Simulation summary

* a-Si₃N₄ with 4.3 F/nm² and 4.3 NH/nm², B atom (bonded to 3 Cl, and to N of the surface) of intact adsorbed BCl3, θ = 0.86 nm⁻²: r2SCAN ΔSCF on r2SCAN+rVV10 geometries (remark: its lab check passed, but had no case like this; one small patch, and a learned potential made the glass; the surface is metastable, as it has a lower form) binding energy E_b of the boron 1s level with respect to the vacuum level of the surface without adsorbates (calibrated to one measured line) 197.17 eV
* TiN(001)/m-ZrO₂(010)/TiN(001) (+5.5 O/nm²), added B atom (bonded to 2 O at 1.35 Å and 1 N at 1.44 Å; 1.2 Å outside the electrode's outer plane) at interstitial B (1.2 Å outside the electrode's outer plane) in a stack: LAK ΔSCF on r2SCAN geometries (remark: atoms' shifts narrowly missed their lab check; one small model of the interface; includes a wider rearrangement of the stack; the oxide's binding energies are probably too high) B 1s XPS peak position in binding energy (E_F = 0, calibrated to one measured peak) 191.47 eV
* NH-terminated TiN(111) (1 ML of NH on the sites of the next N layer), B atom (bonded to 3 Cl, and to N of the surface) of intact adsorbed BCl3, θ = 1.08 nm⁻²: RPBE ΔSCF on r2SCAN+rVV10 geometries (remark: its lab check passed, but had no case like this; an idealized termination) B 1s core-level binding energy (CLBE, Fermi-level reference, aligned to one measured peak) 192.58 eV
* bare (111)-oriented copper surface, B atom (in B2H5; bonded to 3 H and B, and to 3 Cu of the surface) of the adsorbed product of the step B2H6 → H* + B2H5* (B2H6 dissociates at its B-H bond), θ = 1.14 nm⁻²: r2SCAN ΔSCF on r2SCAN+rVV10 geometries (remark: its lab check passed, but had no case like this; the product may have lower forms) B 1s core-level binding energy (CLBE, Fermi-level reference, aligned to one measured peak) 189.56 eV
* bare (110)-oriented tantalum surface, B atom (in BCl2; bonded to 2 Cl, and to 3 Ta of the surface) of the adsorbed product of the step BCl3 → BCl2* + Cl*, θ = 0.81 nm⁻²: PBEsol ΔSCF on r2SCAN+rVV10 geometries (remark: its lab check passed, but had no case like this; the product may have lower forms) B 1s core-level binding energy (CLBE, Fermi-level reference, aligned to one measured peak) 189.89 eV